Task: estimate the WC result for monoclinic Ag1 Au2 Cu2 Pd1 Sn2 (No. 6).
Answer: average DOS within approximately ±0.4 eV of the Fermi level 0.316 states/eV per atom and mixing enthalpy with respect to Pm Pd₃AgCu₂Sn₂ and Pm Au₃AgCu₂Sn₂ -8.055 meV/atom